Computed values

[DFT (PBEsol)] MgCd3AsSe2I (P1): mixing energy relative to Cd₄AsSe₂I and Mg₄AsSe₂I in the I-4 structure = -2.876 meV atom⁻¹, directional harmonic mean hole mass ⟨1/m_h*⟩⁻¹ = 0.495 m_0
[DFT-LDA] Cd₂Mg₂AsSe₂I (P1) (remark: doubtful: it includes the strain energy of another functional's geometry): mixing energy relative to Cd₄AsSe₂I and Mg₄AsSe₂I in the I-4 structure = -1.569 meV atom⁻¹